First-principles data

With DFT (r2SCAN), we obtain for Al_i at the 30° Si-core Shockley partial in the basal plane of SiC (No. 186) (4H polytype, Burgers vector 1/3⟨1-100⟩, line along ⟨11-20⟩, glide plane (0001), core structure: glide set, with its core atoms paired along the line, one defect per 12.3 Å of line) (remark: this method missed its lab check in Si) an Eb to the dislocation (Eb > 0 attractive), EF − E_VBM = 0.44 eV of 1.35 eV and an Eb to the dislocation (Eb > 0 attractive), EF − E_VBM = 2.44 eV of 3.09 eV.
Calculations on Zn on Al's site next to Zr on Al's site in alpha-Al2O3 (R-3c) (charge +1, spin 1/2, about C1 symmetry, nucleus: Zn with 5 O at 1.88 to 2.23 Å, part of the defect, 2.41 Å from the atom with the most spin) with r²SCAN on HSE06 geometries (remark: the isotropic part lacks core polarization) yield an isotropic hyperfine coupling constant of ⁶⁷Zn of -18.6 MHz and a Zn-67 anisotropic HFCC A_dip (A∥ = A_iso + 2A_dip) of 5.14 MHz.
Calculations on In on Hf's site next to Ta on Hf's site in monoclinic HfO2 (P21/c) (charge +1, spin 1/2, about C1 symmetry, nucleus: O with 3 Hf at 2.03 to 2.16 Å, 2.74 Å from the atom with the most spin) with hybrid DFT (HSE06) yield a ¹⁷O hyperfine coupling (Axx + Ayy + Azz)/3 of -9.62 MHz, an anisotropic ¹⁷O hyperfine coupling constant b (A∥ = a + 2b) of -10.5 MHz, an electric quadrupole interaction constant eQV_zz/h of O-17 of -1.35 MHz, an electric field gradient asymmetry parameter of 0.52, a local spin population from Voronoi analysis of 0.060 electrons and a s contribution to the site's PAW-sphere spin magnetisation of 0.002 electrons.
With DFT (r2SCAN), we obtain for polar orthorhombic (Pca21) HfO2 with Sc on 6.25% of the cation sites and Mo on 3.12% of the cation sites (stress-free, one quasi-random Hf29Sc2MoO64 cell) (remark: not checked against measurements) an arithmetic mean of the Voigt and Reuss bulk moduli of 204 GPa and a Hill shear modulus, GH of 112 GPa.